Computed values

wurtzite gallium nitride (P6_3mc), platinum in an interstitial position (Pt_i), charge +1, spin 1/2, about C1 symmetry, nucleus: Ga with 4 N at 1.90 to 1.95 Å, 3.63 Å from the atom with the most spin
functional: r²SCAN on HSE06 geometries
remark: the isotropic part lacks core polarization; in a test radical the isotropic part was over 25% off the all-electron value
gallium-69 contact hyperfine constant: -24.6 MHz
anisotropic part (A∥ − a_iso)/2 of the ⁶⁹Ga hyperfine interaction: 1.32 MHz